First-principles data

* RbYSeTe (R3m): HSE06 computed direct band gap 3.068 eV, reciprocal of the direction-averaged inverse hole effective mass 0.406 m₀
* ZrNbTi2Ge2 (I4mm): HSE06 density of states within about 0.4 eV of the Fermi energy 0.602 states/eV per atom, highest phonon frequency at q = 0 for the cell used in the calculation 367.7 cm-1, alloy formation enthalpy from the I4/mmm parent compounds NbTiGe and ZrTiGe -2.257 meV/atom
* VPt2Al (Fm-3m, No. 225): r²SCAN D_calc 13.10 g/cm³, average nearest-neighbor distance ⟨dNN⟩ 2.681 Å, a 6.192 Å, avg. NN distance at the Pt site (8 neighbors) 2.681 Å
* CoPt2Cu (P4/mmm): r²SCAN magnetic moment 0.67 μB/atom